First-principles data

compound	space group	system	method	remark	result
aluminum interfacial diffusion at the coincidence-lattice interface of Mo(110) against Ti-terminated TiN(111)	-	matched at 14:13 surface cells, rotated by 0.8°, TiN strained by 0.2% and -2.7%	PBEsol	the same calculation in r2SCAN missed its lab check; an idealized interface	segregation energy from its most stable site in bulk Mo (negative if bound) -0.10 eV
single sodium atom on the (110) face of rhodium	-	-	transition-state theory on RPBE with PBEsol's prefactor	the same calculation in r2SCAN+rVV10 missed its lab check on barriers; only a scale, as the barrier is under 3 kT	rate per path of hopping in the easiest direction (250 °C) 2e+11 s⁻¹; rate per path of hopping in the easiest direction (400 °C) 3.2e+11 s⁻¹
gaseous Si(OH)3	-	name: trihydroxosilicon	G0W0@ωB97X-D3(BJ)//ωB97X-D3(BJ)	not checked against measurements	binding energy of occupied level 1 (counted from the highest, with levels of like energy grouped) 8.4 eV; binding energy of occupied level 2 (counted from the highest, with levels of like energy grouped) 12.6 eV; binding energy of occupied level 3 (counted from the highest, with levels of like energy grouped) 12.9 eV; binding energy of occupied level 4 (counted from the highest, with levels of like energy grouped) 13.2 eV; binding energy of occupied level 5 (counted from the highest, with levels of like energy grouped) 13.8 eV; binding energy of occupied level 6 (counted from the highest, with levels of like energy grouped) 14.0 eV
reaction Ni(tmeda)Cl2* + SiH3* → Ni(tmeda)Cl* + SiH3Cl* on Ni/Si-terminated NiSi(010) (axes b < a < c)	-	tmeda: tetramethylethylenediamine	harmonic transition-state theory on r2SCAN+rVV10//rev-vdW-DF2	the same calculation in rev-vdW-DF2 missed its lab check on barriers; a pose with a barely broken bond is lower; the path may rise further; only an estimate, as no saddle converged	log10 of the forward rate constant in s⁻¹ (200 °C, per site at unit coverages) 8.8; log10 of the forward rate constant in s⁻¹ (300 °C, per site at unit coverages) 9.4; log10 of the forward rate constant in s⁻¹ (400 °C, per site at unit coverages) 9.8
the gas-phase dissociation HfCl3(hmds)⁻ → HfCl2(hmds) + Cl⁻	-	hmds: bis(trimethylsilyl)amido	ωB97M-V//ωB97X-D3(BJ)	not checked against measurements	dissociation energy at 0 K 2.59 eV
elementary step Zn(C2H5)2* → Zn(C2H5)* + C2H5* on Mo(110) at an Cl precoverage of 8.0 nm⁻²	-	1.12 nm² cell	optB88-vdW//rev-vdW-DF2	the same calculation in rev-vdW-DF2 missed its lab check on clean surfaces' barriers; the layer rearranges into a higher form than its reference, and a lower one may exist; the saddle has no imaginary mode on a rigid slab	activation barrier from the adsorbed reactant 0.24 eV
zinc-blende GaAs	-	migration of the Br interstitial, path: the lowest for long-range travel, charge +1	PBEsol	the same calculation in r2SCAN missed its lab check	migration volume (positive if pressure raises the barrier) 5.0 Å³; slope of the migration barrier with tensile biaxial strain in the (001) plane (minimum over orientations) -67 meV/%; slope of the migration barrier with tensile biaxial strain in the (001) plane (maximum over orientations) 63 meV/%; slope of the migration barrier with tensile strain under uniaxial stress along [110] (minimum over orientations) -36 meV/%; slope of the migration barrier with tensile strain under uniaxial stress along [110] (maximum over orientations) 35 meV/%
pseudomorphic Al0.25Ga0.75N on GaN(0001)	-	N atom (bonded to 4 Ga at 1.93 to 1.97 Å; 3.2 Å from the defect's centre; 6.1 Å into the GaN from the interface at the N face (000-1) of GaN) at an N vacancy (charge +1; 6.2 Å into the GaN from the interface at the N face (000-1) of GaN) in a stack	HSE06 ΔSCF	atoms' shifts narrowly missed their lab check; one small model of the interface; the alloy is an ordered stand-in	core-level N 1s binding-energy shift (relative to the same atom without the defect) 0.41 eV
an O vacancy near the interface of amorphous SiO2 on monolayer MoS2	-	8.0 Å into the amorphous SiO2 from interface 1, total charge +1, reaction: Si-H-Si → Si-Si + H on a nearby anion	r2SCAN+rVV10	one path at one site in one model; may include a change elsewhere in the stack; not checked against measurements	forward barrier 2.36 eV
first intermediate in H3PO4-induced Si–N bond rupture in water for a SiF3–NHCH3 cluster representing SiCN	-	3 further explicit waters, etchant at 1 mol/L, associative path; at this point: adduct	B3LYP-D4/C-PCM	-	Si-N distance (bond to the leaving group) 1.729 Å; Si-O distance (new bond) 1.716 Å; angle between the new bond and the bond to the leaving group 121 degrees
monoclinic ZrO2	#14	H–Nb defect pair (H_{i}–Nb_{Zr}), charge +1, spin 1/2, about C1 symmetry, nucleus: O with 1 Nb at 2.08 Å and 3 Zr at 2.17 to 2.27 Å, 2.08 Å from the atom with the most spin	HSE06	-	isotropic ¹⁷O hyperfine coupling a -0.64 MHz; axial ¹⁷O hyperfine coupling b (A∥ = a + 2b) -6.61 MHz; quadrupole coupling eQVzz/h of ¹⁷O -1.28 MHz; field-gradient asymmetry η 0.66; net spin on the atom (in its Voronoi cell) 0.048 electrons; net p spin on the atom (in its PAW sphere) 0.019 electrons
Se-site-doped 2H-WSe2 (P63/mmc) with an atomic ratio F/(Se + F) of 1% (3.2×10²⁰ cm⁻³)	-	bulk layered crystal, periodic array of neutral dopants, at the undoped r2SCAN+rVV10 lattice, site symmetry m, no spin-orbit coupling	LAK on r2SCAN+rVV10 geometries	not checked against measurements	calculated band gap of the undoped host 1.201 eV
uncovered (0001) face of cobalt	-	surface Co atom (bonded to 9 Co, and to Cl and Mo of the adsorbate; 0.1 Å above the adsorbate-free surface's top heavy atom; one of 2 alike) beside the adsorbed product of the step MoCl3* → MoCl2* + Cl* (earlier: MoCl5 dissociates at its bond to Cl, then the fragment gives Cl to the face), coverage 1.19 per nm²	r2SCAN+rVV10	the product may have lower forms	shortest bond length Co-Co 2.41 Å; longest bond length Co-Co 2.53 Å; bond length Co-Cl (to the adsorbate) 2.55 Å; bond length Co-Mo (to the adsorbate) 2.78 Å
alpha-cristobalite SiO2 (101) surface carrying 4.9 × 10¹⁴ single silanols/cm²	-	band of the rock of CH3 bonded to Si (the highest in wavenumber of 3 such; 3 modes per cell) at the reacting site before the step O-SiMe3* + GaMe3 → O-GaMe2* + SiMe4 (earlier: SiMe3(NMe2) binds at O-H and loses NMe2 as HNMe2), 1.6 nm² cell	rev-vdW-DF2	not checked against measurements	infrared intensity (per cell, field normal to the surface) 37 km/mol
4H-SiC	P63mc	Br on C's site, 4H polytype, hexagonal (h) C site, charge +3	r2SCAN + T-matrix	not checked against measurements; the defect's scattering is probably a little low; a charged defect's resonance can depend on the cell's size	lowest resonant phonon-scattering frequency (sharp or broad, from the scattering phase shifts) 5.1 THz
V_Ga close to the interface of Al2O3 on the Ga-terminated (001) face of GaAs	-	6.1 Å into the GaAs from interface 1, the upper cation-terminated (001) face of GaAs against Al2O3, at a site bonded to 4 As, Fermi level at the VBM of GaAs, against α-Ga	r2SCAN	one site in one model; the defect moves or rebonds away from this site; not converged with the cell's size; not checked against measurements	formation energy (charge +1) 3.30 eV
gas-phase dissociative electron attachment e⁻ + Sc(NH2)(NEtMe)2 → Sc(NH2)(NEtMe) + NEtMe⁻	-	-	B2GP-PLYP-D3(BJ)//ωB97X-D3(BJ)	not checked against measurements	thermochemical threshold energy at 0 K 3.22 eV
yttrium-doped Hf0.5Zr0.5O2 in the polar Pca2_1 phase, Y on 12.5% of cation sites with compensating V_O on 3.12% of O sites	-	clamped to the polar phase's (111) plane at -2% biaxial strain, in its own lowest orientation, one quasi-random Hf14Zr14Y4O62 cell	PBEsol	not checked against measurements	energy relative to the polar Pca21 film -0.3 meV per formula unit
an In dangling bond (backed by two P and one O) with added OH near the interface of Al2O3 on In-terminated InP(001)	-	0.3 Å into the InP from interface 2, the lower cation-terminated (001) face of InP against Al2O3	r2SCAN	one site in one model; the defect moves or rebonds away from this site; the site was built around H, so may be tight; a lower structure may be missing; the passivant also bonds to other atoms; not checked against measurements	binding energy (positive if bound) relative to a free OH radical (Fermi level at the VBM of InP) 3.11 eV; binding energy (positive if bound) relative to a free OH radical (Fermi level at mid-gap of InP) 3.61 eV; binding energy (positive if bound) relative to a free OH radical (Fermi level at the CBM of InP) 4.11 eV
β-Si3N4	#176	H–Al defect pair (H_{i}–Al_{Si}), net spin 1 μB at charge -1 and 0 μB at charge -2	HSE06	one charge is never the lowest (negative U); it has rearranged away from the named sites; the pair isn't bound at some charges; one vibration describes it poorly; such values missed their lab check	Huang Rhys factor (charge -1, from the geometry of charge -2) 37; effective phonon energy (charge -1, along the -1/-2 configuration coordinate) 52 meV; Huang Rhys factor (charge -2, from the geometry of charge -1) 17; effective phonon energy (charge -2, along the -1/-2 configuration coordinate) 102 meV; emission width at 0 K (electron capture at charge -1) 0.46 eV; emission width at 0 K (hole capture at charge -2) 0.61 eV
decomposition of adsorbed AlI3 to adsorbed AlI2 and adsorbed I on aluminum-terminated Al3Ti(110) with 17.1 preadsorbed aluminum atoms per square nanometer	-	1.4 nm² cell	optB88-vdW//rev-vdW-DF2	the same calculation in rev-vdW-DF2 missed its lab check on clean surfaces' barriers	energy of the transition state relative to the gas-phase reactant -1.57 eV; energy of the transition state less that on the clean surface, both relative to the gas 0.80 eV
monoclinic HfO2	-	Nb–Ca defect pair (Nb_{Hf}–Ca_{Hf}), charge 0, spin 1/2, about C1 symmetry, nucleus: Hf with 7 O at 2.04 to 2.20 Å, 2.09 Å from the atom with the most spin	r2SCAN on HSE06 geometries	this charge is never the stable one; the isotropic part lacks core polarization	isotropic ¹⁷⁷Hf hyperfine coupling a -21.6 MHz; axial ¹⁷⁷Hf hyperfine coupling b (A∥ = a + 2b) -0.72 MHz
CH4 on MgO(111) after fluorination, bearing 13.1 bridging F per square nanometre	-	coverage 1.09 per nm², intact	ωB97M-V//r2SCAN+rVV10	not checked against measurements	adsorption energy (negative if bound) -0.11 eV
HfO2/SiO2 on Si0.75Ge0.25(001) strained to Si	-	Si atom (bonded to 1 H at 1.46 Å and 3 O at 1.63 Å; bonded to the added H; 2.1 Å into the amorphous SiO2 from the Si0.75Ge0.25/SiO2 interface at the channel's lower face) at interstitial H (charge -1; 2.0 Å into the amorphous SiO2 from the Si0.75Ge0.25/SiO2 interface at the channel's lower face) in a stack	r2SCAN ΔSCF on HSE06 geometries	atoms' shifts narrowly missed their lab check; one small model of the interface; the alloy is an ordered stand-in; atoms move off their sites; the frozen core made Si's shifts 12% too large in test molecules	core-level Si 2p binding-energy shift (relative to the same atom without the defect) -1.48 eV